formula; space group; case; functional; density of states within about 0.4 eV of the Fermi energy [states/eV per atom]
orthorhombic Zr₃MoSi₂; Pmc2₁; neutral silicon vacancy defect (9-fold site), 24-atom simulation cell; r2SCAN+SOC; 0.770